Q: What does HSE06 hybrid DFT give for CuTaNbSb₃ (space group I2₁2₁2₁) (remark: doubtful: it includes the strain energy of another functional's geometry)?
A: The alloy formation enthalpy from the P4̄m2 parent compounds CuNb₂Sb₃ and CuTa₂Sb₃ is -1.578 meV/atom.